Calculated properties

w-AlN with 8.33% Y on the cation sublattice, ordered as complete columns parallel to c, supercell of Al44Y4N48, σij = 0 for all components
functional: DFT (PBEsol)
remark: the same calculation in r2SCAN+rVV10 missed its lab check
thickness-mode electromechanical coupling coefficient kt²: 8.1 %

wurtzite Al0.75Sc0.25N with Zr on 6.25% of the cation sites and compensating vacancies on 2.08% of the cation sites, (0001) film at +3% biaxial strain, one quasi-random Al32Sc12Zr3N48 cell
functional: DFT-LDA
remark: the same calculation in r2SCAN+rVV10 missed its lab check; linear only in small fields; functionals disagree widely
thickness-mode electromechanical coupling coefficient kt²: 41.1 %

hexagonal wurtzite AlN, (0001) layer biaxially strained by +2%
functional: DFT-LDA
remark: the same calculation in r2SCAN+rVV10 missed its lab check
thickness-mode electromechanical coupling coefficient kt²: 13.6 %

w-AlN with 25% of the cation sites occupied by Mg and 25% by Zr (dopants filling adjacent c-planes in sequence), supercell of Al24Mg12Zr12N48, σij = 0 for all components
functional: r2SCAN meta-GGA
remark: the same calculation in r2SCAN+rVV10 missed its lab check
thickness-mode electromechanical coupling coefficient kt²: 8.4 %

Mg and Hf co-doped wurtzite AlN (16.7% and 16.7% of cation sites, respectively), (0001) layer biaxially strained by 0%, one Al32Mg8Hf8N48 quasirandom cell, no configurational averaging
functional: r2SCAN+rVV10
remark: this method missed its lab check
thickness-mode electromechanical coupling coefficient kt²: 18.6 %

wurtzite AlN doped with Sc (16.7% of all cation sites), with the dopants restricted to alternating c-planes, supercell of Al40Sc8N48, σij = 0 for all components
functional: r2SCAN meta-GGA
remark: the same calculation in r2SCAN+rVV10 missed its lab check
thickness-mode electromechanical coupling coefficient kt²: 9.9 %

Zn and Si co-doped wurtzite Al0.67Sc0.33N (4.17% and 4.17% of cation sites, respectively), fully relaxed Al28Sc16Si2Zn2N48 supercell, one special quasi-random structure
functional: HSE06 hybrid DFT
remark: the same calculation in r2SCAN+rVV10 missed its lab check
thickness-mode electromechanical coupling coefficient kt²: 20.2 %

wurtzite Al0.75Sc0.25N with Be on 8.33% of the cation sites and O on 8.33% of the anion sites, stress-free, one quasi-random Al32Sc12Be4N44O4 cell
functional: r2SCAN+rVV10
remark: this method missed its lab check
thickness-mode electromechanical coupling coefficient kt²: 18.3 %

Zn and Hf co-doped wurtzite AlN (12.5% and 12.5% of cation sites, respectively), fully relaxed Al36Zn6Hf6N48 supercell, one special quasi-random structure
functional: r2SCAN meta-GGA
remark: the same calculation in r2SCAN+rVV10 missed its lab check
thickness-mode electromechanical coupling coefficient kt²: 12.2 %

Ca and Zr co-doped wurtzite GaN (8.33% and 8.33% of cation sites, respectively), (0001) layer biaxially strained by +2%, one Ga40Ca4Zr4N48 quasirandom cell, no configurational averaging
functional: r2SCAN meta-GGA
remark: not checked against measurements
thickness-mode electromechanical coupling coefficient kt²: 6.4 %

Sc-substituted wurtzite GaN (50% cation-site substitution), (0001) layer biaxially strained by 0%, one Ga24Sc24N48 quasirandom cell, no configurational averaging
functional: DFT (PBEsol)
remark: not checked against measurements
thickness-mode electromechanical coupling coefficient kt²: 27.1 %

wurtzite ZnO with Ga on 4.17% of the cation sites and compensating vacancies on 2.08% of the cation sites, stress-free, one quasi-random Zn45Ga2O48 cell
functional: HSE06 hybrid DFT
remark: not checked against measurements
thickness-mode electromechanical coupling coefficient kt²: 6.8 %

wurtzite AlN with Sc on 41.7% of the cation sites, with the dopants filling whole columns along c, stress-free, Al28Sc20N48 cell
functional: r2SCAN+rVV10
remark: this method missed its lab check
thickness-mode electromechanical coupling coefficient kt²: 27.6 %

wurtzite Al0.75Sc0.25N co-doped with 4.17% C and 4.17% O on the anion sublattice, fully relaxed Al36Sc12C2N44O2 supercell, one special quasi-random structure
functional: r2SCAN meta-GGA
remark: the same calculation in r2SCAN+rVV10 missed its lab check
thickness-mode electromechanical coupling coefficient kt²: 16.4 %

B-substituted wurtzite GaN (6.25% cation-site substitution), fully relaxed Ga45B3N48 supercell, one special quasi-random structure
functional: DFT-LDA
remark: not checked against measurements
thickness-mode electromechanical coupling coefficient kt²: 1.3 %

Ca and Hf co-doped wurtzite Al0.67Sc0.33N (8.33% and 8.33% of cation sites, respectively), fully relaxed Al24Sc16Hf4Ca4N48 supercell, one special quasi-random structure
functional: DFT-LDA
remark: the same calculation in r2SCAN+rVV10 missed its lab check; functionals disagree widely
thickness-mode electromechanical coupling coefficient kt²: 50.9 %